Calculated properties

Compound & System & Functional & Remark & Adsorption energy E_ads (negative = bound) [eV] & Weakening of adsorption relative to the clean surface (positive if weaker) [eV] \\
\hline
Ir(acac)3 adsorbed on Ir(111) precovered with 3.7 CH3 per nm² & 1.61 nm² cell, acac: acetylacetonate & optB88-vdW//rev-vdW-DF2 & the same calculation in rev-vdW-DF2 missed its lab check on clean surfaces & -1.54 & 0.68 \\